Simulation summary

the reaction Al(CH3)2ClF* → Al(CH3)2Cl* + F* on Al-terminated γ-TiAl(110) by RPBE//rev-vdW-DF2 => E_a from the adsorbed reactant 1.28 eV
amorphous HfO2 with 6.7 OH per nm², reaction O-H* + Hf(OtBu)4 → O-Hf(OtBu)3* + tBuOH (Hf(OtBu)4 = tetrakis(tert-butoxo)hafnium) at a full inhibitor layer of butanethiol (bound by BuSH + OH* → C4H9S* + H2O; 3.3 per nm²), less one molecule per cell,, 1.19 nm² cell, gas at 10 Pa by transition-state theory on optB88-vdW//r²SCAN+rVV10 (remark: not checked against measurements; an unconfirmed saddle; crowded by its periodic images; one patch of a glass that a learned potential made; with estimated vibrations) => E_a(from adsorbed state, 250 °C) in the Arrhenius rate law 0.32 eV, log10 of the rate constant from the adsorbed state in s⁻¹ at 250 °C 7.3
Ge(100)(2×1)-Cl, one Cl atop each dimer atom, etch step (*Ge)2(*GeCl)GeCl + HCl(g) → (*Ge)(*GeCl)GeCl2 + *GeH (HCl breaking the Ge-Ge back bond), periodic surface cell, 1.28 nm² in area by r²SCAN+rVV10 (remark: this method missed its lab check on barriers) => activation barrier relative to the adsorbed state 1.57 eV, transition-state energy vs. reactants at infinite separation 1.41 eV, backward reaction barrier 1.08 eV, highest overall barrier between any state and a later state on the energy profile 1.57 eV
amorphous Al2O3/amorphous InGa3Zn2O8 heterostructure, Ga atom (bonded to 1 H at 1.65 Å and 3 O at 1.79 to 1.89 Å; bonded to the added H; 0.6 Å into the amorphous InGa3Zn2O8 from the interface) at an O vacancy with added 2 H (charge +2; 0.9 Å into the amorphous InGa3Zn2O8 from the interface) in a stack by PBEsol ΔSCF on HSE06 geometries (remark: atoms' shifts narrowly missed their lab check; one small model of the interface; includes a wider rearrangement of the stack) => Ga 2p chemical shift relative to the same atom in the absence of the defect 0.51 eV, Ga 2p initial-state shift referenced to the same atom without the defect 0.73 eV, Ga 2p chemical shift due to final-state effects, relative to the same atom in the defect-free system -0.22 eV